| formula | symmetry | theory | plasma frequency [eV] | root mean square (RMS) electron velocity on the Fermi surface [×10⁵ m/s] | ρ·λ [×10⁻¹⁶ Ω m²] | lowest Drude plasma frequency [eV] | maximum plasma energy ħω_p [eV] | ρ0λ along the best axis [×10⁻¹⁶ Ω m²] |
|---|---|---|---|---|---|---|---|---|
| TaV5Ga6 | P2/m | DFT (r2SCAN) | 3.64 | 3.96 | 16.0 | 2.72 | 4.41 | 11.1 |
| Sr2ZnAs | Amm2 | r2SCAN+rVV10 | 2.34 | 4.36 | 41.2 | 0.96 | 3.81 | 16.6 |
| Sc6IrGa2 | Immm | DFT (r2SCAN) | 1.82 | 2.29 | 38.5 | 0.96 | 2.26 | 25.5 |
| Nb2VSn | P42/mmc | DFT (r2SCAN) | 2.36 | 1.67 | 16.4 | 2.25 | 2.57 | 13.9 |
| Y2Ir12Si7 | P-3 | DFT (r2SCAN) | 1.98 | 3.02 | 41.2 | 1.67 | 2.48 | 28.2 |
| TbNi10Si2 | P4/nmm | DFT (r2SCAN) | 2.78 | 2.06 | 15.7 | 2.56 | 2.89 | 14.6 |
| Sc7In3 | Immm | DFT (r2SCAN) | 1.77 | 2.30 | 39.8 | 1.61 | 2.06 | 30.9 |
| TiNi5Pt6 | Cmmm | DFT (r2SCAN) | 4.66 | 3.79 | 10.1 | 4.38 | 4.85 | 9.62 |